[G0W0 with spin-orbit coupling] HgCd2BeTe4 (Pmm2): calculated Eg = 1.35 eV
[HSE] Pd₃PbO₈ (Pm, no. 6): calculated Eg = 1.76 eV
[HSE] Sc₂Mn₆S₉ (P-31m, no. 162): calculated Eg = 2.33 eV
[HSE] MgSi₂O₅ (P-1, no. 2): calculated Eg = 6.83 eV
[r²SCAN+U] CsLiV2Si4O12 (C2/m): calculated Eg = 1.56 eV
[r²SCAN+rVV10] NbTiSrTl₅Se₈ (Pc, no. 7): calculated Eg = 1.95 eV
[r²SCAN] Ga₄CdP₄S (R3m, no. 160): calculated Eg = 1.89 eV
[HSE] ZrSnTe3 (Pnma): calculated Eg = 0.65 eV
[HSE] NaMo3Tc3Te3Se3S2 (R3): calculated Eg = 1.58 eV
[HSE] Rb2BaGeTe4 (I-42m): calculated Eg = 1.49 eV
[HSE] TcSnZnN₃ (C222, no. 21): calculated Eg = 0.00 eV
[r²SCAN] NdZn3Pb (I4mm) (remark: 4f levels left out): calculated Eg = 0.00 eV
[HSE] AlGe2Te (P-3m1): calculated Eg = 1.19 eV
[HSEsol] HgAg₃PO₄ (P1, no. 1): calculated Eg = 2.38 eV
[HSE] BiLi₂SbSe₄ (R-3m, no. 166): calculated Eg = 1.24 eV
[HSE] MgZnO2 (Pna21): calculated Eg = 3.87 eV [lab value: Mg0.5Zn0.5O (alloy): band gap = 4.5 eV (film)]